Calculations on the band of the O-H stretch of hydrogen-bonded OH bonded to Si (one mode per cell) at the reacting site after the step O-MoOCl3* + NH3 → O-MoOCl2(NH2)* + HCl (earlier: MoOCl4 binds at O-H and loses Cl as HCl) on α-cristobalite SiO2(101) with 4.9 single silanols per nm² (1.6 nm² cell) with rev-vdW-DF2 (remark: such values missed their lab check in r2SCAN+rVV10; the product may have lower forms) yield a vibrational frequency in the harmonic approximation of 3319 cm⁻¹.
Calculations on O_i near Al2O3/Ga-terminated GaAs(001) (6.2 Å into the amorphous Al2O3 from interface 1, the upper cation-terminated (001) face of GaAs against Al2O3, bonded to 1 Al + 1 O at charge 0, bonded to 3 Al at charge -2) with r2SCAN (remark: one site in one model; shallow levels aren't counted; the defect moves or rebonds away from this site; its depth differs with its charge) yield a defect charge q stable over the whole GaAs bandgap of -2 e.
With r²SCAN molecular dynamics, we obtain for the recoil ejection of Cu from the surface of Cl/Cu(111) at a coverage of 9.1 atoms/nm² (Cu given 7.485 eV along the outward surface normal, 9 Cu-Cu and 3 Cu-Cl bonds to the rest of the surface, Δz = 1.60 Å below the highest atom, 0.66 nm² cell, 0 K, single run) an E_kin,⊥ of the Cu atom at 87.12 fs of 3.28 eV, an E_kin,⊥ of the Cu atom at 105.53 fs of 2.29 eV, an E_kin,⊥ of the Cu atom at 123.95 fs of 1.55 eV, an E_kin,⊥ of the Cu atom at 150.29 fs of 0.98 eV and an E_kin,⊥ of the Cu atom at 181.55 fs of 0.69 eV.
Calculations on the polar Pca2₁ phase of ZrO2 with 3.12 cat.% Ge and 3.12 cat.% Ti (zero stress, single Zr30GeTiO64 SQS, homogeneous polarization switching via Pbcm, O ions crossing the cation planes) with PBEsol (remark: not checked against measurements) yield a ferroelectric switching barrier of 131.7 meV per formula unit, an energy difference between the reversed and initial states at fixed dopant positions of -0.3 meV per formula unit and a half the switched polarization along c of 71.8 μC/cm2.
With r²SCAN-D4//ωB97X-D3(BJ), we obtain for gas-phase ligand exchange between SnHCl and AlH3 to form SnH2 and AlH2Cl (remark: not checked against measurements) an enthalpy of reaction at 298 K of -26.9 kJ mol⁻¹.
Calculations on Mg on Al's site next to interstitial H in theta-Al2O3 (space group C2/m) (charge +1, spin 1/2, on the Al site with 6 O at a mean 1.93 Å, about C1 symmetry, nucleus: O with 3 Al at 1.77 to 1.87 Å, 2.63 Å from the atom with the most spin) with HSE06 (remark: HSE06, which gave the structure, may spread the hole too far) yield a smallest-magnitude principal value of the ¹⁷O hyperfine tensor of 0.00 MHz, an oxygen-17 hyperfine interaction tensor eigenvalue with the middle absolute value of 0.17 MHz, a principal component of A(¹⁷O) with the largest absolute value of -30.3 MHz and a core spin-polarisation contribution to A_iso(¹⁷O) of 8.12 MHz.
With r2SCAN, we obtain for the recoil ejection of O from the surface of chlorinated m-HfO2(-111) with 2.3 on-top Cl and 6.9 bridge-site Cl per nm² (PKA: O, 3 O-Hf bonds to the surface, depth 2.20 Å below the highest atom, polar angle 25° from the outward normal, random unblocked azimuth, 1.31 nm² cell, 0 K) (remark: not checked against measurements) a ΔE for removal of neutral O to infinity (all atoms frozen) of 9.23 eV.
Calculations on the recoil ejection of H from the surface of Si0.5Ge0.5(100)-(2×1), with one H on each dimer atom, then modified (added HCl: 2.4 per nm²) (kick along the outward normal to the H atom, which has 1 H-Ge bond to the surface and lies 1.84 Å below the highest atom, 1.22 nm² cell at 0 K) with PBEsol on r²SCAN geometries (remark: not checked against measurements) yield a ΔE for removal of neutral H to infinity (all atoms frozen) of 3.17 eV.
Calculations on a complex of a magnesium dopant on a hafnium site and a nitrogen dopant on an oxygen site (MgHf–NO) in HZO (HfZrO4) (space group Pc, No. 7) (polar orthorhombic phase, Hf and Zr in alternate (001) planes, charge -1, at a 3-fold site of O, C1 symmetry, local vibrational mode: the only one, mainly a stretch of O-N) with HSE06 at r²SCAN's lattice (remark: its lab check passed, but had no case like this; may lie within the host's longitudinal optical band) yield a vibrational frequency in the harmonic approximation of 897 cm⁻¹.
Calculations on a complex of a germanium dopant on an aluminum site and a silicon dopant on an aluminum site (GeAl–SiAl) in wurtzite aluminum nitride (charge +1, spin 1/2, about Cs symmetry, nucleus: Al with 4 N at 1.88 to 1.90 Å, 6.21 Å from the atom with the most spin, mean of 2 alike) with DD-PBE0 on HSE06 geometries (remark: this charge is never the stable one) yield an e²qQ/h of ²⁷Al of 1.87 MHz and a net spin within the atom's Voronoi cell of 0.002 electrons.
With r²SCAN+rVV10, we obtain for the reaction CH3(g) + H* → CH4(g) (abstraction by a radical) at a surface C atom on diamond(110) covered with H (surface cell area 1.07 nm²) (remark: this method missed its lab check on barriers) an activation energy with respect to the adsorbed reactant of 0.37 eV, an ETS relative to separated reactants of 0.23 eV, a reverse activation energy from the adsorbed products of 0.88 eV and an effective energy barrier including the desorption step (largest climb from any state to any later state) of 0.37 eV.
Calculations on an O atom (of a hydroxyl; neighbours Zn at 2.05 Å (which has 5 O), Zn at 2.06 Å (4 O), In at 2.37 Å (5 O); H at 0.966 Å; 0.97 Å from the defect) at interstitial H (charge +1; as a hydroxyl; nearest metals Zn at 2.5 Å, Zn at 2.6 Å, In at 2.8 Å, Zn at 2.8 Å and Zn at 2.9 Å) in amorphous InGaZnO_x (In/Ga/Zn molar ratio 1/1/2) (spectrum broadened by 1 eV, photon energies calibrated using the experimental ZnO peak) with r²SCAN with half a core hole (remark: such values missed their lab check; a learned potential made the glass) yield an O K-edge XANES onset energy at σ = 0.25 Mb of 533.46 eV, an E_centroid (O K-edge XAS, 528–548 eV) of 539.90 eV, an energy of the 1st of 3 peaks in the oxygen K-edge X-ray absorption spectrum of 535.5 eV, an O K-edge XAS peak position (peak 2 of 3) of 539.3 eV and an O K-edge absorption peak energy (3rd of 3 peaks) of 546.3 eV.